Computed values

compound; case; functional; remark; result
hydroxylated wurtzite ZnO(0001), with 5.6 bridging OH per nm²; "HfCl4 adsorbed on a full inhibitor layer of aniline (bound by aniline + OH* → C6H6N* + H2O; 4.9 per nm²), less one molecule per cell,, 1.44 nm² cell"; r²SCAN+rVV10; "not checked against measurements; the polar slab has an unscreened field"; E_ads of the molecule (negative = bound) -0.56 eV
β-Si3N4(0001) with 6.0 OH and 6.0 NH per nm², carrying the product of O-H* + Ru(PhEt)(Et-chd) → O-Ru(PhEt)(Et-chd·H)*; reaction Ru(PhEt)(Et-chd·H)* + H2 → RuH(PhEt)(Et-chd·H)* + H* (with that H on an atom that held the fragment), simulation cell cross-section 1.50 nm²; ωB97M-V//r²SCAN+rVV10; "not checked against measurements; a lower path may exist; the slab has a lower form"; "ETS − EIS, with the adsorbed state as initial state (IS) 0.92 eV; ΔETS (vs. separated reactants) 0.83 eV"
Si0.5Ge0.5(100) carrying OH on the Si and H on the Ge of each dimer, alternately on either side of the row; tricarbonyl(trimethylenemethane)ruthenium adsorbed, simulation cell cross-section 1.22 nm²; transition-state theory on r²SCAN+rVV10; "not checked against measurements; one random arrangement of the alloy"; "Arrhenius Ea for molecular desorption at 250 °C 0.51 eV; base-10 logarithm of the Arrhenius A factor for non-dissociative desorption in s⁻¹ at 250 °C 17.5; base-10 logarithm of the rate constant for desorption of the intact molecule in s⁻¹ at 150 °C 11.4; base-10 logarithm of the rate constant for desorption of the intact molecule in s⁻¹ at 250 °C 12.6"
clean (0001) facet of Ru; "reaction MeSO3H → O3SMe* + H* (by O-H scission; MeSO3H = methanesulfonic acid), simulation cell cross-section 1.01 nm²"; r²SCAN+rVV10; this method missed its lab check on barriers; ΔETS (vs. separated reactants) -1.07 eV
amorphous RuO2 film on Ru(0001) bearing 3.8 OH/nm² (model of the native oxide on Ru); reaction O-H* + Mo(NtBu)2(NMe2)2 → O-Mo(NtBu)2(NMe2)* + HNMe2 (Mo(NtBu)2(NMe2)2 = bis(tert-butylimido)bis(dimethylamido)molybdenum), simulation cell cross-section 1.57 nm²; rev-vdW-DF2//r²SCAN+rVV10; "r2SCAN+rVV10 missed its lab check on barriers; a lower path may exist; its electronic state is in doubt; one patch of a glass that a learned potential made"; ΔETS (vs. separated reactants) -2.01 eV
OH-terminated amorphous SiO2 (4.1 OH nm⁻²); "reaction [C2H3O2]* + Mo(MeCp)(CO)2(NO) → [C2H3O2]Mo(MeCp)(CO)(NO)* + CO (Mo(MeCp)(CO)2(NO) = dicarbonyl(methylcyclopentadienyl)(nitrosyl)molybdenum) at a full inhibitor layer of acetic acid (bound by AcOH + OH* → C2H3O2* + H2O; 3.4 per nm²), surface cell area 1.45 nm², p = 10 Pa"; transition-state theory on r²SCAN+rVV10; "not checked against measurements; from a constrained structure, not a true saddle; one patch of a glass that a learned potential made; the slab has a lower form; with estimated vibrations"; "log10 of the net rate per site in s⁻¹ at 150 °C, ignoring competing reactions -11.7; log10 of the net rate per site in s⁻¹ at 250 °C, ignoring competing reactions -9.7; log10 of the net rate per site in s⁻¹ at 350 °C, ignoring competing reactions -8.3"
HfO2 (amorphous, 6.7 surface F per nm²); reaction HfCl4 → HfCl3* + Cl*, simulation cell cross-section 1.19 nm²; ωB97M-V//r²SCAN+rVV10; "r2SCAN+rVV10 missed its lab check on barriers; a lower path may exist; an unconfirmed saddle; one patch of a glass that a learned potential made; the saddle may be that of another motion; the slab has a lower form"; ΔETS (vs. separated reactants) -1.51 eV
clean (110) facet of W; "H2 adsorbed on a full inhibitor layer of CF3COOH (bound by CF3COOH → C2OF3* + O* + ½ H2; 3.4 per nm²), simulation cell cross-section 1.48 nm²"; r²SCAN+rVV10; this method missed its lab check on layers' densities and losses; E_ads of the molecule (negative = bound) -0.14 eV
clean TiN(100); "reaction [C4H9S]* + LaCp3 → C5H5* + [C4H9S]La(C5H5)2 (LaCp3 = tris(cyclopentadienyl)lanthanum) at a full inhibitor layer of butanethiol (bound by BuSH → C4H9S* + ½ H2; 5.6 per nm²), less one molecule per cell,, surface cell area 1.78 nm², p = 10 Pa"; transition-state theory on r²SCAN+rVV10; "not checked against measurements; from a constrained structure, not a true saddle; the reference layer relaxed to a lower form; the top may be a constrained point on the way into the layer; with estimated vibrations"; "activation energy of the reaction from the adsorbed state, from the local Arrhenius slope at 250 °C 1.84 eV; log10(A / s⁻¹) for the reaction from the adsorbed state at 250 °C 13.1; lg(k/s⁻¹) for the reaction starting from the adsorbed state, 250 °C -4.6; log10 of the reactive sticking probability at 250 °C -13.9"
wurtzite-structure (B4) CoO(0001) with 5.7 bridging OH per nm², standing in for the native oxide of cobalt; "tetrakis(dimethylamido)hafnium adsorbed on a full inhibitor layer of butylphosphonic acid (bound by BuPO3H2 → PC4H10O3* + H*; 2.8 per nm²), less one molecule per cell,, simulation cell cross-section 1.40 nm²"; HSE06-D3(BJ)//r²SCAN+rVV10; "not checked against measurements; includes a rearrangement of the surface"; E_ads of the molecule (negative = bound) -1.12 eV
clean (111) facet of Cu; "bis(ethylcyclopentadienyl)ruthenium adsorbed on a full inhibitor layer of 1,3-diisopropylimidazol-2-ylidene (bound by IiPr → IiPr*; 1.3 per nm²), simulation cell cross-section 1.48 nm²"; rev-vdW-DF2//r²SCAN+rVV10; not checked against measurements; E_ads of the molecule (negative = bound) -0.68 eV
Si(110):H with one Si–H bond per top-layer atom; reaction Si-H* + MoOCl4 → Si-Cl* + MoHOCl3, simulation cell cross-section 1.25 nm²; optB88-vdW//r²SCAN+rVV10; "r2SCAN+rVV10 missed its lab check on barriers; an electron probably moves on adsorption; the path was followed in a higher electronic state"; ETS − EIS, with the adsorbed state as initial state (IS) 1.38 eV
(0001)-oriented 4H-SiC whose topmost Si atoms each carry one chemisorbed H; reaction RuO4 → RuO3(H)* + O(H)* (in which its Ru-O bond parts, with what it took from the surface in brackets), surface cell area 0.98 nm², p = 10 Pa; transition-state theory on optB88-vdW//r²SCAN+rVV10; "r2SCAN+rVV10 missed its lab check on sticking probabilities; on the hexagonally stacked one of this polytype's two terraces"; lg(k/s⁻¹) for the reaction starting from the adsorbed state, 250 °C 7.9
clean NiAl(110); "reaction Ru(EtCp)2 → C14H17Ru* + H* (by C-H scission; Ru(EtCp)2 = bis(ethylcyclopentadienyl)ruthenium), simulation cell cross-section 0.92 nm²"; rev-vdW-DF2//r²SCAN+rVV10; "r2SCAN+rVV10 missed its lab check on barriers; crowded by its periodic images"; "ETS − EIS, with the adsorbed state as initial state (IS) 0.88 eV; ΔETS (vs. separated reactants) 0.02 eV"
native oxide of molybdenum, modeled as amorphous MoO3 with 4.1 OH per nm²; "bis(ethylcyclopentadienyl)ruthenium adsorbed on a full inhibitor layer of ethanol (bound by EtOH + OH* → C2H5O* + H2O; 3.4 per nm²), surface cell area 1.46 nm², p = 10 Pa"; transition-state theory on r²SCAN+rVV10; "not checked against measurements; its electronic state is in doubt; one patch of a glass that a learned potential made; with estimated vibrations"; log₁₀ of the equilibrium fractional surface coverage of the undissociated molecule at 250 °C, reactions excluded -5.0
OH-terminated amorphous Al2O3 (7.2 OH nm⁻²); "reaction WOCl4 → WOCl3* + Cl* at a full inhibitor layer of aniline (bound by aniline + OH* → C6H6N* + H2O; 4.5 per nm²), surface cell area 1.11 nm², p = 10 Pa"; transition-state theory on r²SCAN+rVV10; "not checked against measurements; from a constrained structure, not a true saddle; one patch of a glass that a learned potential made; the slab has a lower form; with estimated vibrations"; "log10(A / s⁻¹) for the reaction from the adsorbed state at 400 °C 11.2; lg(k/s⁻¹) for the reaction starting from the adsorbed state, 400 °C -20.8"